DFT results

Cd$_5$SSe$_2$Te$_2$ in #8, (010) surface plane, 8.8 Å thin film | DFT-HSE06 | ⟨d$_{NN}$⟩: 2.606 Å | vertical distance between the film's topmost and bottommost nuclei: 7.354 Å | shortest nearest-neighbor distance: 2.481 Å